We ran r2SCAN meta-GGA on Mg2(Se2O5)(SeO3) (space group P-1) and found that its electron effective mass m_n* (density of states) is 4.9 mₑ, its 300 K effective density of conduction-band states N_C is 2.7e+20 cm^-3, its gap to the next-higher conduction band is 0.13 eV, its hole effective mass is 6.3 mₑ, its m*_DOS,h is 7.4 mₑ and its N_V (300 K) is 5e+20 cm^-3.
When K3Tl3CrBr8 (space group C2/m) is calculated with r2SCAN+U+rVV10, the electron effective mass m_n* (density of states) is 3.4 mₑ, the 300 K effective density of conduction-band states N_C is 1.6e+20 cm^-3, the splitting between the lowest CB and the next like-spin CB is 1.40 eV, the energy offset to the CBM of the other spin channel is 1.43 eV, the hole effective mass is 12 mₑ and the m*_DOS,h is 4.6 mₑ.
We ran r2SCAN+rVV10 on C13H14N2O6S (space group P-1) and found that its electron effective mass m_n* (density of states) is 6.6 mₑ, its 300 K effective density of conduction-band states N_C is 4.3e+20 cm^-3, its gap to the next-higher conduction band is 0.06 eV, its hole effective mass is 13 mₑ, its m*_DOS,h is 8.1 mₑ and its N_V (300 K) is 5.8e+20 cm^-3.
When V3O5F (space group Pm) is calculated with r2SCAN+U, the electron effective mass m_n* (density of states) is 2.6 mₑ, the 300 K effective density of conduction-band states N_C is 1.1e+20 cm^-3, the splitting between the lowest CB and the next like-spin CB is 0.04 eV, the energy offset to the CBM of the other spin channel is 1.02 eV, the hole effective mass is 3.3 mₑ and the m*_DOS,h is 3.6 mₑ.
We ran r2SCAN+rVV10 on C7H13ClN2O (space group P-1) and found that its electron effective mass m_n* (density of states) is 8.9 mₑ, its 300 K effective density of conduction-band states N_C is 6.7e+20 cm^-3, its gap to the next-higher conduction band is 0.34 eV, its hole effective mass is 7.3 mₑ, its m*_DOS,h is 6.5 mₑ and its N_V (300 K) is 4.1e+20 cm^-3.
When KCoNp2S4 (space group Cmcm) is calculated with r2SCAN meta-GGA, the electron effective mass m_n* (density of states) is 1.6 mₑ, the 300 K effective density of conduction-band states N_C is 5e+19 cm^-3, the splitting between the lowest CB and the next like-spin CB is 0.00 eV, the hole effective mass is 3.6 mₑ, the m*_DOS,h is 3.8 mₑ and the N_V (300 K) is 1.9e+20 cm^-3.
When KNaFeCl4 (space group P21) is calculated with r2SCAN+U+rVV10, the electron effective mass m_n* (density of states) is 12 mₑ, the 300 K effective density of conduction-band states N_C is 1.1e+21 cm^-3, the splitting between the lowest CB and the next like-spin CB is 0.23 eV, the m*_DOS,h is 26 mₑ, the N_V (300 K) is 3.3e+21 cm^-3 and the ΔE to next VB (same spin) is 0.83 eV.
We ran r2SCAN+rVV10 on C12H9BrCl2N2O4 (space group P-1) and found that its electron effective mass m_n* (density of states) is 9.8 mₑ, its 300 K effective density of conduction-band states N_C is 7.7e+20 cm^-3, its gap to the next-higher conduction band is 0.00 eV, its hole effective mass is 7.5 mₑ, its m*_DOS,h is 5.9 mₑ and its N_V (300 K) is 3.6e+20 cm^-3.
We ran r2SCAN+rVV10 on RbAg3Te2 (space group C2/m) and found that its electron effective mass m_n* (density of states) is 0.17 mₑ, its 300 K effective density of conduction-band states N_C is 1.8e+18 cm^-3, its gap to the next-higher conduction band is 0.71 eV, its hole effective mass is 0.51 mₑ, its m*_DOS,h is 1.7 mₑ and its N_V (300 K) is 5.3e+19 cm^-3.
We ran r2SCAN meta-GGA on NaPaF5 (space group C2/c) and found that its electron effective mass m_n* (density of states) is 50 mₑ, its 300 K effective density of conduction-band states N_C is 8.8e+21 cm^-3, its splitting between the lowest CB and the next like-spin CB is 0.01 eV, its m*_DOS,h is 42 mₑ and its N_V (300 K) is 6.9e+21 cm^-3.
We ran r2SCAN+rVV10 on Fr2AgAlCl6 (space group Fm-3m) and found that its electron effective mass m_n* (density of states) is 0.34 mₑ, its 300 K effective density of conduction-band states N_C is 4.9e+18 cm^-3, its gap to the next-higher conduction band is 3.35 eV, its hole effective mass is 1.9 mₑ, its m*_DOS,h is 8.6 mₑ and its N_V (300 K) is 6.4e+20 cm^-3.
We ran r2SCAN+rVV10 on RbCeCdTe3 (space group Cmcm) and found that its electron effective mass m_n* (density of states) is 22 mₑ, its 300 K effective density of conduction-band states N_C is 2.6e+21 cm^-3, its splitting between the lowest CB and the next like-spin CB is 0.00 eV, its m*_DOS,h is 29 mₑ, its N_V (300 K) is 4e+21 cm^-3 and its ΔE to next VB (same spin) is 0.00 eV.